Computed values

Ga2AlSb3 [Cmc21], (100) surface, 19.4 Å film / DFT-PBEsol / ionization potential (IP): 4.57 eV
Ca3Ga4Si2 [C2/m] / DFT-HSE06 / density of states N(E) averaged over approximately EF ± 0.2 eV: 0.229 states/eV per atom